Simulation summary

formula; case; theory; remark; integrated IR absorption intensity per cell, polarised along the surface normal [km/mol]
otherwise clean Si(001)-2×1; band of the bend of SiH bonded to Ge and two Si (2 modes per cell) at the reacting site before the step H* + H* → H2(g) (at the two atoms of one dimer (Si-H and Ge-H)), 2.4 nm² cell; rev-vdW-DF2; not checked against measurements; 0.1
α-cristobalite SiO2(101) surface with 4.9 single silanol groups per nm²; "band of the bend of CH bonded to two C (mixed with the rock of CH3 bonded to O; the 2nd highest in wavenumber of 7 such; 2 modes per cell) at the reacting site after the step O-H* + SiPh(OMe)3 → O-SiPh(OMe)2* + MeOH, cell area 1.6 nm²"; r²SCAN+rVV10; "not checked against measurements; the product may have lower forms"; 1.5